Computed values

1. 4Hc-TaSe2 in P6_3mc, hexagonal, Hf_Ta center (site 1 of 2), 1 in 16: r²SCAN+rVV10 (remark: doubtful: the cells may differ in a second way, such as a distortion that only some of them made, so their differences needn't come from the stated change) D(E) averaged from about 0.4 eV below to about 0.4 eV above EF 0.545 states/eV per atom
2. Cu3VS4 in I-42m, neutral Cu-on-V antisite, 32-atom cell: revTPSS calculated ε(lowest unoccupied) − ε(highest occupied) 0.000 eV